Simulation summary

* LiScS₂ (lithium scandium sulfide) [#166]: DFT-r2SCAN formation enthalpy -2.03 eV/atom
* intermetallic Ti₂Re [#164]: DFT-r2SCAN current spin polarization (I_maj − I_min)/(I_maj + I_min) 0.0 %, minimum plasma frequency over all directions 3.59 eV, ωp (maximum over directions) 5.69 eV, mean ρλ 10.3 10⁻¹⁶ Ω m², ρ × λ (best axis) 6.0 10⁻¹⁶ Ω m², highest ρλ among the transport axes 16.0 10⁻¹⁶ Ω m²
* WMoSe₂S₂ [#187]: r2SCAN+D4 electron density-of-states effective mass 1.52 m₀, minimum energy separation to the next conduction band for states near the CBM 0.59 eV, m*e along the lightest axis 0.29 m₀, interband spacing to the next-higher band at the electron band edge 0.65 eV, m*_DOS,h 0.81 m₀, minimum splitting between the top two valence bands near the VBM 0.43 eV
* Ir2BeB2 [I4/mmm]: r2SCAN with the coupling to phonons γ (r2SCAN) 1.93 mJ/(mol K²)